Calculated properties

We ran DFT-HSE06 on O_i point defect near the interface of a-HfO2 on a-InGa3Zn2O8 (2.5 Å into the amorphous HfO2 from interface 1, bonded to 2 Hf + 1 O at charge +2, bonded to 3 Hf + 1 Zn at charge -2) (remark: one site in one model; shallow levels aren't counted; includes a wider rearrangement of the stack; the defect moves or rebonds away from this site; its depth differs with its charge) and found that its preferred charge state for a Fermi level at the valence band top of amorphous InGa3Zn2O8 is 2 e and its equilibrium defect charge in the n-type limit, EF = EC of amorphous InGa3Zn2O8 is -2 e.